Relaxed structures from a DFT study of B substituting for Si at the coincidence interface of B20 CoSi(001) with N-terminated TiN(111)

They can include metastable forms and reference structures, such as a clean host or a free molecule. Learned potentials proposed many of the starting structures, and made any amorphous part.

A slab (BCo72N60Si71Ti45, net moment 1.2 μB), relaxed in r2SCAN with the first 54 atoms held:
249
Lattice="8.7644 0 0 -4.3822 13.1466 0 0 0 33.54" pbc="T T F"
Ti 0.09 1.75 12.358
Ti 4.493 4.379 12.439
Ti 5.977 6.956 12.363
Ti 0.124 12.297 12.391
Ti 3.074 1.722 12.526
Ti 6.015 1.684 12.485
Ti -1.369 4.309 12.524
Ti 1.597 4.384 12.499
Ti 3.064 6.923 12.493
Ti 0.034 7.047 12.517
Ti 1.582 9.596 12.526
Ti 4.477 9.56 12.533
Ti -2.784 12.291 12.535
Ti -1.312 9.662 12.608
Ti 3.059 12.15 12.653
N 1.532 2.603 13.435
N 5.948 5.239 13.408
N 1.576 13.132 13.424
N 3.077 0.031 13.474
N 4.574 2.638 13.506
N 7.462 2.602 13.509
N 3.011 5.203 13.504
N 0.084 5.272 13.478
N 4.559 7.703 13.53
N 0.142 0.105 13.58
N -1.406 7.953 13.558
N 3.033 10.432 13.644
N 0.186 10.664 13.57
N 1.567 7.877 13.677
N -2.846 10.471 13.704
Co 2.188 0.262 15.104
Si 5.294 2.733 15.118
Si 1.304 2.799 15.143
Si 5.327 7.133 15.095
Co -2.133 9.058 15.113
Co 2.132 9.245 15.105
Si 0.887 11.247 15.142
Co 6.234 0.248 15.21
Si -0.209 4.94 15.222
Co 2.172 4.979 15.244
Co 6.237 5.01 15.233
Si 1.281 7.085 15.272
Si -3.098 11.272 15.275
Si 8.546 0.301 15.36
Co 7.627 2.656 15.5
Co 3.392 11.308 16.004
Si 4.17 0.264 16.083
Si 4.188 4.735 16.123
Si -0.113 9.065 16.114
Si 4.215 9.076 16.132
Co -0.956 6.961 16.166
Co 3.294 2.582 16.253
Co 3.347 6.999 16.317
Co -1.056 11.274 16.318
N 0.122 0.021 6.531
N 3.042 0.026 6.529
N 5.965 0.025 6.524
N 1.582 2.661 6.504
N 4.502 2.661 6.503
N 7.426 2.661 6.5
N 0.123 5.304 6.514
N 3.039 5.304 6.512
N 5.963 5.306 6.503
N -1.339 7.935 6.531
N 1.583 7.93 6.54
N 4.499 7.934 6.536
N -2.802 10.55 6.549
N 0.122 10.549 6.544
N 3.043 10.546 6.552
Ti 1.579 0.946 7.275
Ti 4.505 0.944 7.272
Ti 7.428 0.946 7.271
Ti 0.122 3.582 7.26
Ti 3.042 3.583 7.263
Ti 5.963 3.582 7.252
Ti -1.34 6.212 7.279
Ti 1.581 6.21 7.294
Ti 4.503 6.208 7.28
Ti -2.804 8.829 7.312
Ti 0.123 8.83 7.309
Ti 3.042 8.832 7.323
Ti -1.34 11.456 7.306
Ti 1.583 11.459 7.309
Ti 4.502 11.454 7.323
N 0.121 1.745 8.816
N 3.043 1.745 8.82
N 5.964 1.741 8.814
N -1.342 4.372 8.8
N 1.583 4.371 8.813
N 4.5 4.38 8.802
N 0.119 7.015 8.837
N 3.034 7.011 8.837
N 5.969 7.016 8.82
N 0.123 12.251 8.842
N 3.047 12.251 8.844
N -1.337 9.64 8.859
N 1.577 9.633 8.869
N 4.504 9.639 8.858
N -2.802 12.255 8.854
Ti 3.028 0 9.935
Ti 1.578 2.637 9.912
Ti 4.504 2.636 9.935
Ti 7.42 2.666 9.882
Ti 3.038 5.276 9.928
Ti 5.96 5.293 9.919
Ti 1.61 13.14 9.945
Ti 0.119 5.291 9.973
Ti -1.337 7.916 9.954
Ti 1.584 7.895 10.007
Ti 4.485 7.901 9.986
Ti -2.807 10.496 10.02
Ti 0.127 10.52 9.97
Ti 3.053 10.496 10.022
Ti -4.267 13.12 9.984
N 0.106 3.503 11.142
N 5.969 3.494 11.139
N 1.592 0.863 11.187
N 4.505 0.898 11.166
N 7.428 0.865 11.156
N 3.038 3.496 11.169
N -1.325 6.144 11.161
N 1.559 6.131 11.203
N 4.488 6.108 11.163
N -2.799 8.778 11.224
N 0.11 8.78 11.246
N -1.351 11.396 11.216
N 1.608 11.383 11.21
N 3.036 8.729 11.258
N 4.5 11.371 11.272
Co 1.008 1.595 17.076
Co 5.558 1.698 17.279
Si 6.506 3.892 17.303
Si 1.959 3.914 17.409
Co 1.143 6.013 17.41
Si -2.33 8.253 17.446
Co -3.235 10.379 17.393
Co 1.187 10.422 17.411
Si 2.046 12.642 17.381
Si -2.401 12.691 17.404
Co 5.55 6.048 17.461
Si 2.024 8.308 17.489
Si 7.749 1.696 18.059
Si -0.957 6.025 18.233
Si 3.408 1.667 18.255
Co 4.329 3.821 18.328
Si 3.412 6.058 18.332
Si -0.955 10.436 18.34
Si 3.386 10.484 18.254
Co -0.091 12.607 18.331
Co 4.275 12.584 18.306
Co -0.116 3.782 18.352
Co -0.088 8.189 18.352
Co 4.299 8.219 18.369
Co 6.481 0.382 19.541
Co 2.059 0.378 19.565
Si 1.199 2.481 19.609
Si 5.618 2.483 19.592
Co 2.075 4.724 19.587
Co 6.478 4.723 19.558
Co -2.3 9.123 19.612
Co 2.083 9.139 19.622
Si -3.173 11.275 19.645
Si 1.221 11.287 19.646
Si 1.215 6.873 19.665
Si 5.609 6.88 19.669
Si 4.224 0.324 20.446
Si 8.597 0.33 20.43
Co 3.343 2.546 20.479
Co 7.721 2.56 20.489
Si -0.154 4.687 20.465
Si 4.228 4.681 20.466
Co -1.027 6.918 20.522
Co 3.353 6.927 20.53
Si -0.157 9.07 20.486
Si 4.221 9.087 20.484
Co -1.029 11.322 20.518
Co 3.356 11.328 20.508
Co 1.157 1.636 21.777
Co 5.551 1.635 21.766
Si 2.029 3.864 21.836
Si 6.418 3.865 21.844
Co 1.161 6.009 21.8
Co 5.544 6.001 21.792
Si -2.347 8.254 21.849
Si 2.036 8.258 21.85
Co -3.22 10.404 21.794
Co 1.164 10.406 21.789
Si -2.356 12.645 21.825
Si 2.046 12.652 21.822
Si 3.406 1.684 22.635
Si 7.789 1.685 22.642
Co -0.111 3.822 22.712
Co 4.268 3.814 22.704
Si -0.979 6.059 22.659
Si 3.404 6.058 22.658
Co -0.109 8.209 22.712
Co 4.275 8.209 22.714
Si -0.978 10.446 22.651
Si 3.408 10.458 22.656
Co -0.101 12.591 22.671
Co 4.278 12.603 22.704
Co 2.095 0.375 23.965
Co 6.487 0.373 23.973
Co 2.085 4.745 23.989
Co 6.469 4.748 23.988
Si 1.202 6.894 24.049
Co -2.289 9.135 23.989
Co 2.099 9.139 23.986
Si 1.216 11.276 24.04
Si 1.201 2.503 24.054
Si 5.592 2.51 24.051
Si 5.583 6.891 24.062
Si -3.177 11.283 24.055
Si 4.257 0.28 24.787
Si 4.213 4.683 24.848
Si 8.622 0.328 24.88
Co 3.339 2.493 24.914
Co 7.721 2.529 24.883
Si -0.173 4.686 24.876
Co -1.049 6.918 24.882
Co 3.336 6.916 24.877
Si -0.158 9.074 24.867
Si 4.222 9.078 24.87
Co -1.035 11.3 24.858
Co 3.343 11.315 24.88
Co 5.525 1.603 26.147
Co 1.278 1.619 26.177
Co 1.183 6.01 26.151
Co 5.563 5.961 26.161
Co -3.178 10.377 26.155
Co 1.204 10.381 26.151
Si 2.029 3.889 26.341
Si 6.445 3.811 26.44
Si -2.314 8.223 26.419
Si 2.07 8.237 26.419
Si -2.295 12.625 26.408
Si 2.089 12.625 26.452
B 3.505 1.309 26.554
Co 4.221 3.703 26.946
Co -0.122 12.602 26.915
Si 7.828 1.609 27.044
Co -0.132 3.786 27.009
Si -0.959 5.994 27.046
Si 3.426 5.982 27.032
Co -0.128 8.174 26.994
Co 4.259 8.161 26.988
Si -0.939 10.395 27.014
Si 3.447 10.384 27.038
Co 4.281 12.56 26.991

A slab (BCo72N60Si71Ti45, net moment 1.3 μB), relaxed in r2SCAN with the first 54 atoms held:
249
Lattice="8.7644 0 0 -4.3822 13.1466 0 0 0 33.54" pbc="T T F"
Ti 0.09 1.75 12.358
Ti 4.493 4.379 12.439
Ti 5.977 6.956 12.363
Ti 0.124 12.297 12.391
Ti 3.074 1.722 12.526
Ti 6.015 1.684 12.485
Ti -1.369 4.309 12.524
Ti 1.597 4.384 12.499
Ti 3.064 6.923 12.493
Ti 0.034 7.047 12.517
Ti 1.582 9.596 12.526
Ti 4.477 9.56 12.533
Ti -2.784 12.291 12.535
Ti -1.312 9.662 12.608
Ti 3.059 12.15 12.653
N 1.532 2.603 13.435
N 5.948 5.239 13.408
N 1.576 13.132 13.424
N 3.077 0.031 13.474
N 4.574 2.638 13.506
N 7.462 2.602 13.509
N 3.011 5.203 13.504
N 0.084 5.272 13.478
N 4.559 7.703 13.53
N 0.142 0.105 13.58
N -1.406 7.953 13.558
N 3.033 10.432 13.644
N 0.186 10.664 13.57
N 1.567 7.877 13.677
N -2.846 10.471 13.704
Co 2.188 0.262 15.104
Si 5.294 2.733 15.118
Si 1.304 2.799 15.143
Si 5.327 7.133 15.095
Co -2.133 9.058 15.113
Co 2.132 9.245 15.105
Si 0.887 11.247 15.142
Co 6.234 0.248 15.21
Si -0.209 4.94 15.222
Co 2.172 4.979 15.244
Co 6.237 5.01 15.233
Si 1.281 7.085 15.272
Si -3.098 11.272 15.275
Si 8.546 0.301 15.36
Co 7.627 2.656 15.5
Co 3.392 11.308 16.004
Si 4.17 0.264 16.083
Si 4.188 4.735 16.123
Si -0.113 9.065 16.114
Si 4.215 9.076 16.132
Co -0.956 6.961 16.166
Co 3.294 2.582 16.253
Co 3.347 6.999 16.317
Co -1.056 11.274 16.318
B 1.583 2.602 5.05
N 1.581 2.643 6.375
N 0.137 0.017 6.541
N 3.026 0.022 6.539
N 5.964 0.033 6.525
N 4.481 2.672 6.515
N 7.447 2.672 6.511
N 0.119 5.276 6.53
N 3.041 5.274 6.529
N 5.963 5.304 6.501
N -1.338 7.928 6.527
N 1.582 7.912 6.538
N 4.498 7.927 6.532
N -2.802 10.542 6.544
N 0.125 10.542 6.538
N 3.039 10.539 6.545
Ti 4.508 0.944 7.291
Ti 7.424 0.947 7.29
Ti 5.963 3.591 7.267
Ti -1.351 6.223 7.296
Ti 1.58 6.215 7.319
Ti 4.511 6.218 7.295
Ti -2.805 8.824 7.317
Ti 0.124 8.825 7.314
Ti 3.039 8.826 7.327
Ti -1.335 11.428 7.318
Ti 4.496 11.426 7.334
Ti 1.582 11.457 7.312
Ti 1.579 0.82 7.377
Ti 0.055 3.633 7.363
Ti 3.109 3.631 7.367
N 0.126 1.749 8.805
N 3.035 1.75 8.805
N 5.964 1.735 8.801
N 1.582 4.349 8.793
N -1.34 4.365 8.775
N 4.497 4.374 8.777
N 0.121 7.008 8.827
N 3.031 7.005 8.827
N 5.969 7.011 8.803
N -1.336 9.643 8.841
N 4.502 9.642 8.841
N 0.124 12.25 8.832
N 3.046 12.249 8.834
N -2.803 12.276 8.819
N 1.577 9.629 8.858
Ti 1.577 2.619 9.927
Ti 7.415 2.633 9.922
Ti 5.96 5.275 9.925
Ti 1.609 13.131 9.948
Ti 4.503 2.608 9.964
Ti 0.121 5.281 9.989
Ti 3.032 5.273 9.953
Ti -1.336 7.919 9.959
Ti 1.583 7.894 10.008
Ti 4.485 7.898 9.987
Ti -2.804 10.503 10.021
Ti 0.128 10.52 9.975
Ti 3.051 10.494 10.021
Ti -4.273 13.113 10.004
Ti -1.342 13.144 9.962
N 0.105 3.505 11.146
N 5.97 3.493 11.143
N 1.593 0.858 11.193
N 4.508 0.894 11.172
N 7.425 0.86 11.159
N 3.039 3.494 11.173
N -1.327 6.144 11.161
N 1.558 6.133 11.208
N 4.489 6.11 11.163
N -2.798 8.779 11.218
N 0.108 8.78 11.244
N -1.352 11.39 11.216
N 1.609 11.379 11.211
N 3.036 8.73 11.256
N 4.5 11.368 11.27
Co 1.01 1.595 17.078
Co 5.558 1.697 17.279
Si 6.507 3.891 17.302
Si 1.959 3.913 17.408
Co 1.143 6.013 17.409
Si -2.33 8.254 17.445
Co -3.235 10.38 17.395
Co 1.185 10.423 17.412
Si 2.046 12.642 17.382
Si -2.401 12.691 17.406
Co 5.551 6.048 17.459
Si 2.024 8.31 17.488
Si 7.748 1.694 18.058
Si -0.957 6.026 18.232
Si 3.407 1.666 18.256
Co 4.328 3.819 18.326
Si 3.412 6.059 18.33
Si -0.955 10.44 18.342
Si 3.386 10.485 18.255
Co -0.092 12.608 18.334
Co 4.275 12.585 18.308
Co -0.115 3.78 18.354
Co -0.088 8.191 18.352
Co 4.3 8.221 18.368
Co 6.479 0.381 19.544
Co 2.062 0.376 19.569
Si 1.202 2.478 19.609
Si 5.614 2.48 19.591
Co 2.077 4.723 19.585
Co 6.479 4.722 19.554
Co -2.299 9.126 19.61
Co 2.08 9.141 19.62
Si -3.172 11.28 19.649
Si 1.219 11.289 19.649
Si 1.216 6.874 19.662
Si 5.61 6.88 19.666
Si 8.597 0.326 20.433
Si 4.223 0.322 20.456
Co 3.347 2.545 20.486
Co 7.714 2.557 20.487
Si -0.153 4.686 20.462
Si 4.229 4.68 20.46
Co -1.028 6.92 20.518
Co 3.354 6.929 20.525
Si -0.157 9.074 20.486
Si 4.22 9.09 20.481
Co -1.027 11.33 20.528
Co 3.353 11.328 20.509
Co 1.158 1.634 21.773
Co 5.547 1.625 21.772
Si 2.03 3.861 21.833
Si 6.423 3.863 21.84
Co 1.163 6.009 21.794
Co 5.544 5.998 21.788
Si -2.345 8.258 21.844
Si 2.034 8.261 21.845
Co -3.222 10.406 21.794
Co 1.157 10.411 21.796
Si -2.35 12.649 21.84
Si 2.035 12.647 21.83
Si 7.794 1.683 22.641
Si 3.403 6.062 22.65
Si 3.406 1.689 22.658
Co -0.106 3.821 22.703
Co 4.28 3.823 22.698
Si -0.972 6.061 22.652
Co -0.107 8.211 22.709
Co 4.274 8.212 22.707
Si -0.975 10.462 22.661
Si 3.402 10.458 22.653
Co -0.099 12.614 22.726
Co 4.276 12.596 22.701
Co 2.092 0.377 23.981
Co 6.478 0.381 23.965
Co 2.086 4.75 23.975
Co 6.474 4.753 23.974
Si 1.202 6.893 24.047
Si 5.588 6.896 24.048
Co -2.284 9.139 23.979
Co 2.088 9.145 23.98
Si 1.206 2.499 24.062
Si 5.581 2.507 24.059
Si -3.18 11.282 24.055
Si 1.201 11.293 24.06
Si 4.223 4.705 24.832
Si 8.604 0.317 24.864
Co 7.732 2.538 24.855
Co 3.341 2.556 24.898
Si -0.161 4.687 24.864
Co -1.046 6.916 24.867
Co 3.337 6.919 24.864
Si -0.161 9.068 24.867
Si 4.212 9.072 24.857
Co -1.038 11.301 24.881
Co 3.333 11.306 24.878
Si 4.161 0.367 24.953
Co 5.624 1.621 26.124
Co 1.198 5.998 26.149
Co 5.582 5.983 26.147
Co -3.197 10.35 26.143
Co 1.192 1.574 26.181
Co 1.188 10.372 26.156
Si 2.05 3.854 26.348
Si 6.465 3.829 26.408
Si -2.308 8.212 26.42
Si 2.074 8.225 26.422
Si -2.345 12.55 26.382
Si 2.062 12.632 26.397
Co 4.259 3.768 26.932
Si 7.812 1.603 27.039
Co -0.119 3.782 26.993
Si -0.944 5.989 27.033
Si 3.438 6.004 27.024
Co -0.119 8.155 26.984
Co 4.263 8.165 26.974
Si -0.969 10.334 27.045
Si 3.428 10.364 27.034
Co -0.137 12.51 27.027
Co 4.246 12.537 26.987

A slab (BCo72N60Si71Ti45, net moment 1.8 μB), relaxed in r2SCAN with the first 54 atoms held:
249
Lattice="8.7644 0 0 -4.3822 13.1466 0 0 0 33.54" pbc="T T F"
Ti 0.09 1.75 12.358
Ti 4.493 4.379 12.439
Ti 5.977 6.956 12.363
Ti 0.124 12.297 12.391
Ti 3.074 1.722 12.526
Ti 6.015 1.684 12.485
Ti -1.369 4.309 12.524
Ti 1.597 4.384 12.499
Ti 3.064 6.923 12.493
Ti 0.034 7.047 12.517
Ti 1.582 9.596 12.526
Ti 4.477 9.56 12.533
Ti -2.784 12.291 12.535
Ti -1.312 9.662 12.608
Ti 3.059 12.15 12.653
N 1.532 2.603 13.435
N 5.948 5.239 13.408
N 1.576 13.132 13.424
N 3.077 0.031 13.474
N 4.574 2.638 13.506
N 7.462 2.602 13.509
N 3.011 5.203 13.504
N 0.084 5.272 13.478
N 4.559 7.703 13.53
N 0.142 0.105 13.58
N -1.406 7.953 13.558
N 3.033 10.432 13.644
N 0.186 10.664 13.57
N 1.567 7.877 13.677
N -2.846 10.471 13.704
Co 2.188 0.262 15.104
Si 5.294 2.733 15.118
Si 1.304 2.799 15.143
Si 5.327 7.133 15.095
Co -2.133 9.058 15.113
Co 2.132 9.245 15.105
Si 0.887 11.247 15.142
Co 6.234 0.248 15.21
Si -0.209 4.94 15.222
Co 2.172 4.979 15.244
Co 6.237 5.01 15.233
Si 1.281 7.085 15.272
Si -3.098 11.272 15.275
Si 8.546 0.301 15.36
Co 7.627 2.656 15.5
Co 3.392 11.308 16.004
Si 4.17 0.264 16.083
Si 4.188 4.735 16.123
Si -0.113 9.065 16.114
Si 4.215 9.076 16.132
Co -0.956 6.961 16.166
Co 3.294 2.582 16.253
Co 3.347 6.999 16.317
Co -1.056 11.274 16.318
B 4.499 9.7 6.17
N 4.5 8.222 6.436
N 4.502 2.637 6.505
N 1.593 2.666 6.497
N 7.413 2.666 6.493
N 0.123 5.296 6.504
N 3.065 5.333 6.486
N 5.939 5.335 6.476
N -3.004 10.42 6.479
N 3.239 10.418 6.485
N 0.122 10.543 6.506
N -1.352 13.125 6.506
N 1.592 13.124 6.504
N 0.121 0.027 6.563
N -1.347 7.925 6.576
N 1.591 7.921 6.583
Ti 4.504 6.288 7.163
Ti 4.503 0.905 7.276
Ti 1.598 0.975 7.293
Ti 7.409 0.979 7.291
Ti 0.123 3.576 7.272
Ti 3.059 3.591 7.265
Ti 5.945 3.591 7.254
Ti -1.331 6.178 7.308
Ti 1.572 6.175 7.325
Ti 0.121 8.824 7.338
Ti -1.369 11.422 7.254
Ti 1.611 11.429 7.26
Ti 4.503 11.61 7.523
Ti -2.689 8.739 7.569
Ti 2.926 8.739 7.575
N 3.039 1.731 8.786
N 5.967 1.729 8.781
N 0.119 1.753 8.797
N -1.348 4.386 8.77
N 1.587 4.385 8.78
N 4.5 4.379 8.768
N 0.121 7.003 8.839
N 3.052 7.028 8.79
N 5.948 7.03 8.774
N 1.575 9.641 8.829
N -1.334 9.652 8.814
N -2.796 12.238 8.814
N 0.122 12.233 8.762
N 3.037 12.229 8.808
N 4.504 9.631 8.946
Ti 1.582 2.631 9.924
Ti 4.505 2.635 9.933
Ti 7.416 2.663 9.895
Ti 3.045 5.283 9.921
Ti 5.956 5.313 9.907
Ti -1.356 13.132 9.926
Ti 1.608 13.124 9.938
Ti 0.115 -0.001 10.021
Ti 0.117 5.282 9.978
Ti -1.307 7.902 10.014
Ti 4.485 7.902 10.035
Ti 0.12 10.496 9.975
Ti 1.565 7.871 10.057
Ti -2.814 10.489 10.069
Ti 3.062 10.493 10.069
N 0.107 3.504 11.136
N 5.965 3.49 11.13
N 1.601 0.869 11.187
N 4.503 0.897 11.153
N 7.419 0.875 11.155
N 3.041 3.492 11.158
N -1.329 6.128 11.168
N 1.562 6.122 11.209
N 4.488 6.101 11.164
N -2.789 8.779 11.244
N -1.348 11.402 11.214
N 1.606 11.393 11.21
N 3.03 8.726 11.277
N 0.111 8.789 11.264
N 4.5 11.376 11.287
Co 1.008 1.595 17.076
Co 5.557 1.697 17.28
Si 6.506 3.891 17.302
Si 1.958 3.913 17.407
Co 1.142 6.013 17.409
Si -2.33 8.254 17.444
Co -3.236 10.381 17.395
Co 1.185 10.423 17.413
Si 2.045 12.642 17.382
Si -2.401 12.692 17.405
Co 5.55 6.049 17.459
Si 2.024 8.309 17.487
Si 7.747 1.694 18.058
Si -0.957 6.025 18.231
Si 3.407 1.666 18.256
Co 4.327 3.82 18.326
Si 3.411 6.059 18.33
Si -0.955 10.44 18.342
Si 3.385 10.485 18.255
Co -0.092 12.607 18.334
Co 4.275 12.585 18.308
Co -0.116 3.779 18.354
Co -0.088 8.191 18.352
Co 4.3 8.221 18.368
Co 6.479 0.381 19.544
Co 2.062 0.376 19.569
Si 1.202 2.478 19.608
Si 5.613 2.48 19.591
Co 2.076 4.722 19.584
Co 6.479 4.721 19.554
Co -2.299 9.126 19.61
Co 2.08 9.141 19.62
Si -3.173 11.279 19.649
Si 1.219 11.288 19.649
Si 1.215 6.873 19.662
Si 5.61 6.88 19.665
Si 8.597 0.326 20.432
Si 4.222 0.321 20.455
Co 3.347 2.544 20.486
Co 7.713 2.557 20.487
Si -0.154 4.686 20.462
Si 4.229 4.68 20.459
Co -1.028 6.919 20.518
Co 3.354 6.929 20.525
Si -0.158 9.073 20.485
Si 4.22 9.09 20.481
Co -1.027 11.329 20.528
Co 3.353 11.328 20.509
Co 1.158 1.634 21.773
Co 5.547 1.624 21.771
Si 2.03 3.861 21.833
Si 6.422 3.863 21.839
Co 1.163 6.009 21.793
Co 5.544 5.997 21.787
Si -2.345 8.257 21.844
Si 2.034 8.261 21.844
Co -3.222 10.405 21.794
Co 1.157 10.41 21.796
Si -2.35 12.649 21.84
Si 2.036 12.646 21.829
Si 7.794 1.682 22.64
Si 3.403 6.062 22.65
Si 3.405 1.689 22.658
Co -0.106 3.821 22.702
Co 4.28 3.823 22.698
Si -0.972 6.06 22.651
Co -0.107 8.211 22.709
Co 4.273 8.211 22.707
Si -0.975 10.461 22.661
Si 3.402 10.457 22.653
Co -0.099 12.614 22.727
Co 4.276 12.596 22.701
Co 2.091 0.376 23.981
Co 6.478 0.381 23.964
Co 2.086 4.749 23.974
Co 6.473 4.753 23.973
Si 1.202 6.892 24.047
Si 5.588 6.895 24.048
Co -2.285 9.139 23.979
Co 2.088 9.145 23.98
Si 1.206 2.498 24.062
Si 5.581 2.507 24.059
Si -3.18 11.281 24.055
Si 1.2 11.292 24.06
Si 4.223 4.704 24.832
Si 8.603 0.316 24.864
Co 7.732 2.537 24.854
Co 3.341 2.555 24.898
Si -0.161 4.687 24.864
Co -1.046 6.915 24.867
Co 3.337 6.919 24.864
Si -0.161 9.067 24.867
Si 4.212 9.072 24.857
Co -1.039 11.301 24.881
Co 3.333 11.305 24.877
Si 4.161 0.366 24.954
Co 5.623 1.62 26.123
Co 1.198 5.997 26.148
Co 5.582 5.982 26.147
Co -3.197 10.349 26.143
Co 1.192 1.573 26.181
Co 1.188 10.371 26.156
Si 2.05 3.853 26.348
Si 6.465 3.829 26.408
Si -2.308 8.212 26.42
Si 2.073 8.224 26.422
Si -2.345 12.55 26.382
Si 2.061 12.632 26.397
Co 4.26 3.768 26.931
Si 7.812 1.603 27.039
Co -0.118 3.781 26.993
Si -0.944 5.988 27.033
Si 3.437 6.003 27.024
Co -0.119 8.154 26.984
Co 4.263 8.165 26.974
Si -0.97 10.333 27.045
Si 3.428 10.363 27.034
Co -0.137 12.508 27.028
Co 4.246 12.537 26.987
